First-principles data

When RhK2CsO2 (space group No. 139) is calculated with LDA, the net magnetization is 0.33 μB/atom.